First-principles data

Formula, Space group, Method, E_f [eV per atom]
YMg30CoO32, P4/mmm, r²SCAN+U, -3.0
Y2Zn2Al, P4/mbm, r2SCAN meta-GGA, -0.4
CaAuCdIn, Cmc21, r2SCAN meta-GGA, -0.6
In4 Pt1 Sc5, #123, r2SCAN meta-GGA, -0.7
C₂₄H₃₀N₄NiO₂, #2, r²SCAN+rVV10, -0.1
Ag1 Br4 Na1, #14, r²SCAN+rVV10, -0.7
Sr2Mg2Bi3, C2/m, r²SCAN+rVV10, -0.8
In1 Na1 Pb1, #129, r2SCAN meta-GGA, -0.2
Cs2 Cu1 F4, #64, r2SCAN meta-GGA, -2.5
Al1 Cr1 Fe2, #99, r2SCAN meta-GGA, 0.0
Al2 Mn1 Ti6, #189, r2SCAN meta-GGA, -0.2
Gd1 Po2 Tl1, #166, r²SCAN+rVV10, -1.0
Al2 Au5 Cu2, #1, r2SCAN meta-GGA, -0.2
Zr4Zn3In, P4/mmm, r2SCAN meta-GGA, -0.3
Ac1 Ag2 B1 S4, #23, r2SCAN meta-GGA, -1.0
C₁₃H₉BrN₂O₂, #4, r²SCAN+rVV10, -0.1
Co3 O12 Rh4, #204, r²SCAN+U, -1.0
Mn1 O24 P6 V3, #1, r²SCAN+U, -2.3
Au1 Cu1 La6, #139, r2SCAN meta-GGA, -0.2
Cu3 La3 Pd2, #63, r2SCAN meta-GGA, -0.5
Cl2 O6 Se2 Sr3, #5, r2SCAN meta-GGA, -2.3
Y6Pd2Au, Immm, r2SCAN meta-GGA, -0.6
Cu1 Mg1 O4 Pt1, #74, r2SCAN meta-GGA, -1.3
B2 Co2 Ta1, #11, r2SCAN meta-GGA, -0.4